Simulation summary

| formula | space group | theory | remark | total-energy difference E − E(ordered I$\bar{4}$m2) [meV per atom] |
|---|---|---|---|---|
| tetragonal rubidium silver copper bromide (RbAgCuBr$_{4}$) | P4/nmm | r2SCAN+D3(BJ) | doubtful: it includes the strain energy of another functional's geometry | 29.37 |
| orthorhombic GeSc$_{2}$Te$_{4}$ | Cmme | PBE | doubtful: it includes the strain energy of another functional's geometry | 8.182 |
| Hg3SeTe2 | C2221 | r2SCAN+D4 | doubtful: it includes the strain energy of another functional's geometry | -2.925 |
| orthorhombic In$_{3}$PAs$_{2}$ | C222 | rev-vdW-DF2 | - | -0.583 |
| orthorhombic indium aluminum antimonide (In$_{2}$AlSb$_{3}$) | C222$_{1}$ | r2SCAN+D4 | doubtful: it includes the strain energy of another functional's geometry | -5.744 |
| SnBi2Te4 | Fmmm | PET-OMAD-S (machine-learned potential) | - | 21.30 |